DFT results

At the r²SCAN+rVV10 level, a free-standing (101) slab of tetragonal (P42/nmc) ZrO₂ with 5 cation layers (clean surfaces, biaxial strain ε = -1.5%, indices of the 3.6 × 3.6 × 5.2 Å bulk cell) (remark: not checked against measurements; the k-mesh can miss a band edge) shows an electron affinity E_vac − EC (bulk EC, avg. of both faces) of 3.09 eV.
At the r²SCAN+rVV10 level, a freestanding (100)-oriented HfO₂ thin film 6 cation layers thick, cut from the ferroelectric orthorhombic Pca2_1 phase (bulk P ∥ c, 2×1 cell, adsorbate-free) (remark: not checked against measurements; the k-mesh can miss a band edge) shows an electron affinity E_vac − EC (bulk EC, avg. of both faces) of 3.04 eV.
According to r²SCAN+rVV10, a free-standing (001) film of 6 cation layers cut from monoclinic (P21/c) Hf0.5Zr0.5O2 (Hf and Zr in alternate planes, with 3 H2O taken up on each face per 27 Å² cell) (remark: not checked against measurements; some molecules are loosely bound and turn easily; sensitive to the arrangement of H; the k-mesh can miss a band edge) has an EEA from the bulk CB edge on the high-vacuum-level side of the film of 1.65 eV and a bulk-referenced electron affinity (lower-vacuum-level side) of 1.40 eV.